{"compound": "cubic LaPt4Ag", "space_group": "F-43m, No. 216", "method": "DFT (PBEsol)", "ΔH_f [eV/atom]": -0.7}